Simulation summary

According to r²SCAN, Ba3Hg2Cd6Zn4 (I4/mmm) has a theoretical E_g of 0.00 eV.